Calculated properties

Q: What does PBEsol give for a neutral O vacancy (site 1 of 3) in GeSi3O8 (Cmmm) (24-atom cell, from the pure elements)?
A: The formation enthalpy is 4.95 eV.

Q: What does HSE06 give for tetragonal TiO2 (I-42d)?
A: The calculated bandgap energy is 4.87 eV.
Experiment gives TiO2 (phase not stated) a band gap of 3.03 eV (0 K, direct).

Task: estimate the PBEsol result for cubic ordered Na0.25Li0.75H (Pm-3m).
Answer: E_form -0.33 eV/atom

Q: What does MACE-MPA-0+D3(BJ) (machine-learned potential) give for BiSb3Se3Te3 (Cm)?
A: The isotropic shear modulus μ (Hill approximation) is 16.37 GPa, the isotropic Young's modulus in the Voigt–Reuss–Hill (VRH) scheme is 42.21 GPa and the ν_VRH is 0.289.

Task: estimate the PET-OMat-S (machine-learned potential) result for a neutral Se vacancy (V_Se) (site 2 of 4) in a sheet of GeSb2Se4 (28-atom cell, chemical potentials of the pure elements) (remark: doubtful: it includes the strain energy of another functional's geometry).
Answer: formation enthalpy 1.44 eV

Task: estimate the r2SCAN result for cubic ordered Mg0.75Zn0.25O (Pm-3m).
Answer: cell volume per atom 9.4 Å3/atom

Q: What does PBE give for a (001) slab of cubic AlNb4Te8 (F-43m) (16.9-Å-thick slab)?
A: The N(E) within ~0.2 eV of E_F is 0.528 states/eV per atom.

Q: What does LDA give for monoclinic As4S2Se2BrCl3 (Pm) (remark: doubtful)?
A: The hole effective mass (harmonic mean over directions) is 1.099 mₑ.

Q: What does PBE give for the (10-10) surface of YAgSi (P-62m) (6.0 Å film) (remark: doubtful: it includes the strain energy of another functional's geometry)?
A: The specific surface energy is 1.55 J m-2.

Q: What does PBEsol give for Cu substituting for Ru in RuNiAl2 (P4/mmm) (1 in 8)?
A: The N(E) within ~0.4 eV of E_F is 0.374 states/eV per atom.

Task: estimate the r2SCAN result for the (100) surface of ScPdZn (Cmcm) (8.5 Å film).
Answer: specific surface energy 1.55 J m-2

Task: estimate the PBEsol+D3(BJ) result for rhombohedral BiCsF6 (R-3).
Answer: calculated bandgap energy 2.94 eV

Q: What does PBEsol give for a neutral P vacancy (V_P) in hexagonal K3P (P6_3/mmc) (24-atom supercell) (remark: doubtful)?
A: The net spin magnetization integrated over the cell is 0.222 Bohr magnetons and the maximum site-projected spin moment is 0.005 Bohr magnetons.

Task: estimate the PBE+D3(BJ) result for a neutral Se vacancy (V_Se) in 2H-MoSe2 (24-atom cell, Se-rich growth conditions).
Answer: formation enthalpy 3.16 eV

Task: estimate the PBEsol result for trigonal Nb2Zr4CN5 (P3m1) (dopants far apart).
Answer: N(E) within ~0.4 eV of E_F 0.320 states/eV per atom

Task: estimate the LDA result for monoclinic ordered Hf0.5Ti0.5Si2 (C2/m).
Answer: calculated bandgap energy 0.00 eV

Q: What does r2SCAN+D3(BJ) give for neutral interstitial H (H_i) in monoclinic ZrHfS2Se2 (Pm) (24-atom supercell)?
A: The largest displacement magnitude among host-lattice atoms is 0.145 Å.

Task: estimate the PBE result for a (11-20) slab of rhombohedral SnCdTe3 (R3m) (4.4-Å-thick slab).
Answer: specific surface energy 0.01 J m-2

Task: estimate the HSE06 result for neutral antisite Sb on the Cd sublattice (Sb_Cd) in a sheet of Cd2SbPS6 (30-atom supercell).
Answer: calculated largest E_g near the Fermi energy 1.508 eV, calculated energy separation between the highest filled and lowest empty states 0.000 eV and maximum site-projected spin moment 0.055 Bohr magnetons

Q: What does LDA give for a (110) slab of tetragonal ordered Mg0.5Zn0.5O (P4/mmm) (8.5-Å-thick slab) (remark: doubtful: it includes the strain energy of another functional's geometry)?
A: The specific surface energy is 1.08 J m-2.

Q: What does PBE give for neutral antisite Si on the Sn sublattice (Si_Sn) in orthorhombic Sn2SiGeO8 (Immm) (24-atom cell, chemical potentials of the pure elements) (remark: doubtful: it includes the strain energy of another functional's geometry)?
A: The formation enthalpy is -2.53 eV.

Q: What does SevenNet-l3i5 (machine-learned potential) give for a neutral Si vacancy (V_Si) (site 1 of 2) in monoclinic GeSi2N4 (P2_1/m) (28-atom cell, chemical potentials of the pure elements)?
A: The formation enthalpy is 11.01 eV.

Q: What does WC give for C incorporated on the N sublattice (C_N) (site 5 of 8) in monoclinic ordered Ge0.5Si2.5N4 (Pm) (x_C = 12.5%)?
A: The calculated largest E_g near the Fermi energy is 2.608 eV and the calculated energy separation between the highest filled and lowest empty states is 0.129 eV.

Q: What does PBE give for the (11-20) surface of wurtzite CdSe (P63mc) (4.3 Å film)?
A: The calculated bandgap energy is 2.17 eV.
Measurements on bulk CdSe (P63mc) find a band gap of 1.7 eV (300 K).